Computed values

r2SCAN predicts that Y2MoWO8 (C2) (remark: doubtful: the cell and its end members may not have kept one structure) has an energy of mixing from YWO4 and YMoO4 in the C2/c structure of -33.94 meV/atom.